Calculated properties

rhombohedral SrGa₂Br₆ in R3, no. 146
functional: r2SCAN+rVV10
mean net atomic charge of Sr from Bader analysis: 1.61 e
mean net atomic charge of Ga from Bader analysis: 0.96 e
mean net atomic charge of Br from Bader analysis: -0.59 e

orthorhombic Na₃GaP₂ in Ibam, no. 72
functional: r2SCAN meta-GGA
mean net atomic charge of Na from Bader analysis: 0.82 e
mean net atomic charge of Ga from Bader analysis: 0.76 e
mean net atomic charge of P from Bader analysis: -1.61 e

hexagonal Ca₂Pt₆Si₃ in P-62m, no. 189
functional: r2SCAN meta-GGA
mean net atomic charge of Ca from Bader analysis: 1.44 e
mean net atomic charge of Pt from Bader analysis: -1.12 e
mean net atomic charge of Si from Bader analysis: 1.28 e

tetragonal Cr₄GaAl in P4/mmm, no. 123
functional: r2SCAN meta-GGA
mean net atomic charge of Cr from Bader analysis: 0.01 e
mean net atomic charge of Ga from Bader analysis: -0.49 e
mean net atomic charge of Al from Bader analysis: 0.45 e

monoclinic Sr₂GeSe₄ in P2₁/m, no. 11
functional: r2SCAN+rVV10
mean net atomic charge of Sr from Bader analysis: 1.54 e
mean net atomic charge of Ge from Bader analysis: 1.03 e
mean net atomic charge of Se from Bader analysis: -1.03 e

monoclinic Sc₆GaTe₅ in C2/m, no. 12
functional: r2SCAN+rVV10
mean net atomic charge of Sc from Bader analysis: 1.53 e
mean net atomic charge of Ga from Bader analysis: -2.13 e
mean net atomic charge of Te from Bader analysis: -1.41 e

orthorhombic MoPt₂Ge₂Si in Pmc2₁, no. 26
functional: r2SCAN meta-GGA
mean net atomic charge of Mo from Bader analysis: 0.47 e
mean net atomic charge of Pt from Bader analysis: -0.84 e
mean net atomic charge of Ge from Bader analysis: 0.39 e
mean net atomic charge of Si from Bader analysis: 0.45 e

skutterudite RhAs₃
functional: r2SCAN meta-GGA
mean net atomic charge of Rh from Bader analysis: -0.12 e
mean net atomic charge of As from Bader analysis: 0.04 e

hexagonal Sc₃NiAl₅ in P-62m, no. 189
functional: r2SCAN meta-GGA
mean net atomic charge of Sc from Bader analysis: 1.45 e
mean net atomic charge of Ni from Bader analysis: -2.79 e
mean net atomic charge of Al from Bader analysis: -0.31 e

tetragonal SrIn₂Ga₂ in I4/mmm, no. 139
functional: r2SCAN meta-GGA
mean net atomic charge of Sr from Bader analysis: 1.40 e
mean net atomic charge of In from Bader analysis: -0.18 e
mean net atomic charge of Ga from Bader analysis: -0.52 e

monoclinic Ca₂SiS₄ in P2₁/m, no. 11
functional: r2SCAN meta-GGA
mean net atomic charge of Ca from Bader analysis: 1.56 e
mean net atomic charge of Si from Bader analysis: 2.72 e
mean net atomic charge of S from Bader analysis: -1.46 e

ZrV2Fe9 in R-3m
functional: r2SCAN meta-GGA
mean net atomic charge of Zr from Bader analysis: 1.62 e
mean net atomic charge of V from Bader analysis: 0.88 e
mean net atomic charge of Fe from Bader analysis: -0.37 e